CsMn2P6O18 (P-1); PBE+U; volume 15.4 Å³/atom
LiAgCl2 (R-3m), -3% uniaxial strain along [0001], other dimensions held; r2SCAN+rVV10; electron effective mass 0.40 m_e
TiTa (Cmmm); DFT (LDA) (remark: without LO-TO splitting); highest zone-center phonon 168 cm-1
RuPtNi2Ge4 (Pm); PET-OMat-S (machine-learned potential); bulk modulus 149 GPa